Simulation summary

| compound | case | functional | remark | shortest O–Si bond length [angstrom] | longest O–Si bond length [angstrom] | surface–adsorbate O–Hf bond length [angstrom] |
|---|---|---|---|---|---|---|
| amorphous SiO$_{2}$ with 4.1 F atoms/nm² | surface O atom (bonded to 2 Si, and to Hf of the adsorbate; 0.5 Å below the adsorbate-free surface's top heavy atom) beside intact adsorbed Hf(NEtMe)4, coverage 0.69 per nm² | r2SCAN+rVV10 | one small patch, and a learned potential made the glass; the surface is metastable, as it has a lower form | 1.61 | 1.81 | 2.26 |